Hf4PtZn in #123 / DFT-PBEsol / elastic stiffness coefficient c33: 149.7 GPa / elastic stiffness coefficient c44: 89.76 GPa / direction-averaged Drude plasma frequency: 3.853 eV / in-plane Drude plasma frequency: 4.076 eV / intraband plasma energy for polarisation parallel to the c axis: 3.364 eV / mean ρ0 × λ over crystal directions: 14.26 10⁻¹⁶ Ω m²
LaSn2Sb in #123 / DFT-HSE06 / elastic stiffness coefficient c33: 67.10 GPa / elastic stiffness coefficient c44: 29.41 GPa / Hill-averaged Poisson ratio: 0.329 / longitudinal wave speed cL in a polycrystal: 3.470 km/s / shear sound speed (polycrystalline): 1.750 km/s / Debye temperature from elastic constants: 193.5 K
Sc2Zr2Ag in #139 / DFT-PBEsol / elastic stiffness coefficient c33: 109.1 GPa / elastic stiffness coefficient c44: 53.12 GPa / Hill-averaged Poisson ratio: 0.318 / longitudinal wave speed cL in a polycrystal: 4.713 km/s / shear sound speed (polycrystalline): 2.433 km/s / Debye temperature from elastic constants: 293.0 K
Sc3WRu4 in P4/mmm / DFT-PBEsol / elastic stiffness coefficient c33: 305.8 GPa / elastic stiffness coefficient c44: 77.38 GPa / Hill-averaged Poisson ratio: 0.301 / longitudinal wave speed cL in a polycrystal: 5.533 km/s / shear sound speed (polycrystalline): 2.954 km/s / Debye temperature from elastic constants: 393.6 K
BaLaAg2Zn2 in P-3m1 / DFT-HSE06 / elastic stiffness coefficient c33: 37.08 GPa / elastic stiffness coefficient c44: 8.97 GPa / Hill-averaged Poisson ratio: 0.407 / longitudinal wave speed cL in a polycrystal: 2.726 km/s / shear sound speed (polycrystalline): 1.079 km/s / Debye temperature from elastic constants: 121.3 K
RbBaAs in #129 / DFT-PBEsol / elastic stiffness coefficient c33: 34.50 GPa / elastic stiffness coefficient c44: 4.86 GPa / Hill-averaged Poisson ratio: 0.315 / longitudinal wave speed cL in a polycrystal: 2.714 km/s / shear sound speed (polycrystalline): 1.410 km/s / Debye temperature from elastic constants: 134.9 K
HfNiSi2 in #129 / DFT-PBEsol / elastic stiffness coefficient c33: 209.4 GPa / elastic stiffness coefficient c44: 125.8 GPa / Hill-averaged Poisson ratio: 0.240 / longitudinal wave speed cL in a polycrystal: 5.733 km/s / shear sound speed (polycrystalline): 3.355 km/s / Debye temperature from elastic constants: 454.2 K
Hf4ZnGaC2 in #187 / DFT-PBEsol / elastic stiffness coefficient c33: 241.5 GPa / elastic stiffness coefficient c44: 60.48 GPa / Hill-averaged Poisson ratio: 0.255 / longitudinal wave speed cL in a polycrystal: 4.691 km/s / shear sound speed (polycrystalline): 2.690 km/s / Debye temperature from elastic constants: 353.5 K
Ca5OSe4 in #119 / DFT-PBEsol / elastic stiffness coefficient c33: 50.03 GPa / elastic stiffness coefficient c44: 3.26 GPa / Hill-averaged Poisson ratio: 0.403
Au2InSnSb2 in #160 / DFT-HSE06 / elastic stiffness coefficient c33: 81.11 GPa / elastic stiffness coefficient c44: 9.60 GPa / Hill-averaged Poisson ratio: 0.453 / longitudinal wave speed cL in a polycrystal: 2.978 km/s / shear sound speed (polycrystalline): 0.871 km/s / Debye temperature from elastic constants: 100.5 K
Cs2RbZn3H9 in #166 / DFT-PBEsol / elastic stiffness coefficient c33: 93.17 GPa / elastic stiffness coefficient c44: 13.96 GPa / Hill-averaged Poisson ratio: 0.266 / longitudinal wave speed cL in a polycrystal: 3.621 km/s / shear sound speed (polycrystalline): 2.044 km/s / Debye temperature from elastic constants: 282.4 K
BaIr2Cd in R-3m / DFT-HSE06 / elastic stiffness coefficient c33: 120.7 GPa / elastic stiffness coefficient c44: 8.25 GPa / Hill-averaged Poisson ratio: 0.343
Hf3S4Se2 in #156 / rVV10 / elastic stiffness coefficient c33: 42.61 GPa / elastic stiffness coefficient c44: 10.22 GPa / Hill-averaged Poisson ratio: 0.236 / directionally averaged hole effective mass (harmonic mean): 0.319 m₀
NbRhNi in #194 / DFT-HSE06 / elastic stiffness coefficient c33: 470.8 GPa / elastic stiffness coefficient c44: 68.21 GPa / Hill-averaged Poisson ratio: 0.348 / longitudinal wave speed cL in a polycrystal: 5.970 km/s / shear sound speed (polycrystalline): 2.881 km/s / Debye temperature from elastic constants: 403.0 K
YPd2Si2 in I4/mmm / DFT-PBEsol / elastic stiffness coefficient c33: 235.5 GPa / elastic stiffness coefficient c44: 72.25 GPa / Hill-averaged Poisson ratio: 0.322 / longitudinal wave speed cL in a polycrystal: 5.582 km/s / shear sound speed (polycrystalline): 2.858 km/s / Debye temperature from elastic constants: 373.3 K
ScSbSe in #129 / DFT (LDA) / elastic stiffness coefficient c33: 125.7 GPa / elastic stiffness coefficient c44: 27.32 GPa / Hill-averaged Poisson ratio: 0.234 / longitudinal wave speed cL in a polycrystal: 4.578 km/s / shear sound speed (polycrystalline): 2.699 km/s / Debye temperature from elastic constants: 314.3 K
ordered CaS0.5Te0.5 in #166 / DFT-r2SCAN / elastic stiffness coefficient c33: 85.05 GPa / elastic stiffness coefficient c44: 39.27 GPa / Hill-averaged Poisson ratio: 0.224 / longitudinal wave speed cL in a polycrystal: 5.077 km/s / shear sound speed (polycrystalline): 3.028 km/s / Debye temperature from elastic constants: 330.1 K
Ba2BN2Cl in #166 / DFT-PBEsol / elastic stiffness coefficient c33: 56.38 GPa / elastic stiffness coefficient c44: 6.85 GPa / Hill-averaged Poisson ratio: 0.380 / longitudinal wave speed cL in a polycrystal: 3.825 km/s / shear sound speed (polycrystalline): 1.682 km/s / Debye temperature from elastic constants: 197.2 K
Nb2GaSb3 in P-4m2 / DFT-PBEsol / elastic stiffness coefficient c33: 276.5 GPa / elastic stiffness coefficient c44: 79.88 GPa / Hill-averaged Poisson ratio: 0.226 / longitudinal wave speed cL in a polycrystal: 5.285 km/s / shear sound speed (polycrystalline): 3.145 km/s / Debye temperature from elastic constants: 382.3 K
Hf2TiC3 in #139 / DFT-r2SCAN / elastic stiffness coefficient c33: 527.1 GPa / elastic stiffness coefficient c44: 181.8 GPa / Hill-averaged Poisson ratio: 0.197 / longitudinal wave speed cL in a polycrystal: 6.986 km/s / shear sound speed (polycrystalline): 4.292 km/s / Debye temperature from elastic constants: 619.9 K
GaAlBAs3 in #156 / WC / elastic stiffness coefficient c33: 196.5 GPa / elastic stiffness coefficient c44: 42.75 GPa / Hill-averaged Poisson ratio: 0.254 / calculated Vickers hardness (empirical relation): 7.381 GPa / longitudinal wave speed cL in a polycrystal: 5.654 km/s / shear sound speed (polycrystalline): 3.246 km/s
Ru2CoAl3 in #123 / DFT-PBEsol / elastic stiffness coefficient c33: 339.4 GPa / elastic stiffness coefficient c44: 133.1 GPa / Hill-averaged Poisson ratio: 0.266 / longitudinal wave speed cL in a polycrystal: 6.952 km/s / shear sound speed (polycrystalline): 3.927 km/s / Debye temperature from elastic constants: 558.8 K
CsLi2SbBr6 in #148 / optB88-vdW / elastic stiffness coefficient c33: 26.04 GPa / elastic stiffness coefficient c44: 5.44 GPa / Hill-averaged Poisson ratio: 0.307 / longitudinal wave speed cL in a polycrystal: 2.720 km/s / shear sound speed (polycrystalline): 1.434 km/s / Debye temperature from elastic constants: 146.6 K
Ag2Cu2TiSe4 in #121 / PBE0 / elastic stiffness coefficient c33: 73.36 GPa / elastic stiffness coefficient c44: 16.28 GPa / Hill-averaged Poisson ratio: 0.322 / longitudinal wave speed cL in a polycrystal: 3.599 km/s / shear sound speed (polycrystalline): 1.843 km/s / Debye temperature from elastic constants: 216.4 K